DFT results

Formula	Symmetry	Case	Method	Calculated band-gap energy [eV]
ordered Ta<sub>4</sub>CoAl<sub>0.5</sub>Ga<sub>0.5</sub>	P422, No. 89	-3% (001) biaxial strain, out-of-plane dimension fixed	HISS	0.00